{"formula": "RuIr3", "sg": "Pm-3m", "xc": "HSE03", "density of states within about 0.2 eV of the Fermi level [states/eV per atom]": 0.709}
{"formula": "GeSi8C", "sg": "R3m", "xc": "PET-MAD-S 1.6 (machine-learned potential)", "bulk modulus [GPa]": 97}
{"formula": "FePt3", "sg": "P4/mmm", "expt.": "FePt3 (disordered fcc, Fm-3m): saturation moment per atom = 1 μB (disordered by cold working, low temperature)", "xc": "rVV10", "net magnetic moment [μB per atom]": 0.00}
{"formula": "Cd3Sn2Se2Te3", "sg": "C2/m", "case": "(001) biaxial strain, ε = +0.75%", "xc": "HISS", "density of states within about 0.2 eV of the Fermi level [states/eV per atom]": 0.027}